Calculated properties

Q: What does HSE06+D3 give for Cu2BeGeSe4 (I-42m)?
A: The net magnetic moment μ is 0.00 μB/atom.

Task: estimate the HSE06 hybrid DFT result for Cu2ZnGeTe2Se2 (C2).
Answer: net magnetic moment μ 0.00 μB/atom

Q: What does HSE06 hybrid DFT give for Ba16Hf3Ti12SiO48 (I4mm)?
A: The net magnetic moment μ is 0.00 μB/atom.

Q: What does r2SCAN meta-GGA give for ErAgSn (P63mc) (remark: 4f moments left out)?
A: The net magnetic moment μ is 0.00 μB/atom.

Q: What does r2SCAN+rVV10 give for Sr2CuO2Br (R-3m)?
A: The net magnetic moment μ is 0.00 μB/atom.

Task: estimate the r2SCAN meta-GGA result for Cu2GaGePS3 (Cm).
Answer: net magnetic moment μ 0.00 μB/atom

Task: estimate the GGA-PBEsol result for Sc3ZrO (Cm).
Answer: net magnetic moment μ 0.00 μB/atom

Task: estimate the HSE06 hybrid DFT result for OsSbS (P21/c).
Answer: net magnetic moment μ 0.00 μB/atom

Q: What does HSEsol give for Ba16Ti7SnSe32 (Cm)?
A: The net magnetic moment μ is 0.00 μB/atom.

Task: estimate the HSE06+D3 result for MoN16S15F48 (Cm).
Answer: net magnetic moment μ 0.00 μB/atom

Q: What does r2SCAN meta-GGA give for α-Cu2As2O7?
A: The net magnetic moment μ is 0.00 μB/atom.

Q: What does r2SCAN+rVV10 give for CuCd2InSe4 (I-42m)?
A: The net magnetic moment μ is 0.00 μB/atom.

Q: What does r2SCAN meta-GGA give for Sr7Cu16TiO24 (Cm) (remark: the magnetic order is undecided)?
A: The net magnetic moment μ is 0.00 μB/atom.

Task: estimate the r2SCAN+D3 result for TiTe5 (Cmcm).
Answer: net magnetic moment μ 0.00 μB/atom

Q: What does r2SCANh give for Sr8Pt7SnTe8O48 (P312)?
A: The net magnetic moment μ is 0.00 μB/atom.

Q: What does r2SCAN meta-GGA give for HfZrN (Pmn21)?
A: The net magnetic moment μ is 0.00 μB/atom.

Task: estimate the r2SCAN meta-GGA result for La4RuSi5O18 (P1).
Answer: net magnetic moment μ 0.00 μB/atom

Q: What does HSE06 hybrid DFT give for BaGa2As2 (P21/c)?
A: The net magnetic moment μ is 0.00 μB/atom.

Q: What does r2SCAN meta-GGA give for Sr2CoReO6 (I4/m)?
A: The net magnetic moment μ is 0.00 μB/atom.

Q: What does r2SCAN meta-GGA give for YbRe3O12 (P63/m) (remark: the magnetic order is undecided)?
A: The net magnetic moment μ is 0.06 μB/atom.

Task: estimate the optB88-vdW result for tetradymite-type Bi2Te2Se.
Answer: net magnetic moment μ 0.00 μB/atom

Task: estimate the r2SCAN meta-GGA result for Sr3Ga2As4 (C2/c).
Answer: net magnetic moment μ 0.00 μB/atom

Q: What does r2SCAN meta-GGA give for LiPb2NiO6 (P1) (remark: the magnetic order is undecided)?
A: The net magnetic moment μ is 0.10 μB/atom.

Q: What does vdW-DF-cx give for Sb4(CO4)(PO4)3 (Cm)?
A: The net magnetic moment μ is 0.00 μB/atom.